Computed values

Within HISS, oxygen-vacancy–selenium complex near the amorphous SiO₂/amorphous InGaZnO₄ interface (model no. 2) (d_int = 1.2 Å (in a-InGaZnO₄, from interface #1)) (remark: one site in one model; includes a wider rearrangement of the stack; not checked against measurements) is found to have a binding energy (positive if bound) relative to a free Se atom (charge +1 before and after) of 3.02 eV.